Computed values

Task: estimate the rigid-ion Morse (force field) result for cubic BaZrO3 (ε_biax = +0.8% in the (110) plane).
Answer: E_strain 1.981 meV atom⁻¹ and average in-plane stress (tensile positive) 2.644 GPa

Task: estimate the PBE result for Hf4Co7Ge6 [Im-3m].
Answer: mean atomic volume 14.2 A^3/atom

Q: What does revPBE give for TaMoCo6 [P-6m2] (ε_biax = -0.75% in the (0001) plane)?
A: The density of states within about 0.2 eV of the Fermi energy is 0.976 states/eV per atom.

Task: estimate the LDA result for Zn5S3Se2 [R3m] (under uniaxial strain of -2.4% in the [1-100] direction).
Answer: cell length a 3.766 angstrom, c-axis length 47.21 angstrom, density 4.907 g/cc, average nearest-neighbour interatomic distance 2.321 angstrom, shortest bond length from Se to its first coordination sphere 2.369 angstrom and longest Se bond length in the first coordination shell 2.411 angstrom

Q: What does PBE give for In2TeS [Ima2] ([100]–[010] shear strain: +4.5%)?
A: The E_strain is 1.829 meV atom⁻¹ and the shear stress is 0.425 GPa.

Task: estimate the HSE06@PBE result for a 2D form of WMoS4 (+6% in-plane uniaxial strain perpendicular to the shortest lattice vector, other dimensions fixed).
Answer: EA 4.11 eV

Q: What does SCAN give for Pb2TiSnO6 [I4/m] (remark: doubtful)?
A: The hole effective mass (harmonic mean over directions) is 0.650 m0.

Q: What does HSE06@PBE give for Li8Se3O [Pm-3m]?
A: The computed Eg is 3.32 eV.

Task: estimate the MACE-MPA-0 (machine-learned potential) result for CuAu-type InGaP2.
Answer: lowest ω_opt(Γ) (< 0 if imaginary) 80.46 cm⁻¹

Q: What does rev-vdW-DF2 give for PbSiCSn [P3m1] (at 3 GPa)?
A: The mean atomic volume is 20.5 A^3/atom.

Task: estimate the WC result for A7 Sb (ε_biax = +1.5% in the (0001) plane).
Answer: E_strain 4.083 meV atom⁻¹ and average in-plane stress (tensile positive) 1.405 GPa

Q: What does AM05 give for TlAuSnF6 [P3m1]?
A: The formation energy from the elements is -1.72 eV per atom.